[DFT (r2SCAN)] cubic perovskite KNbO3, -0.5% axial strain in the [001] direction (remark: doubtful: two programs disagree under PBEsol): absorption index k at 193 nm = 0.269